Compound & Case & Theory & Remark & Stable charge state at the VBM of amorphous InGaZnO4 [e] & Stable charge state at the CBM of amorphous InGaZnO4 [e] \\
\hline
a Ga vacancy with added 3 H near the interface of amorphous SiO2 on amorphous InGaZnO4 (model 2) & 2.4 Å into the amorphous InGaZnO4 from interface 1 & TASK & one site in one model; shallow levels aren't counted; includes a wider rearrangement of the stack & 4 & 0.00 \\
N_O point defect close to the interface of amorphous Al2O3 on amorphous InGaZnO4 & 0.2 Å into the amorphous InGaZnO4 from interface 1 & TASK & one site in one model; shallow levels aren't counted; includes a wider rearrangement of the stack & 4 & -1 \\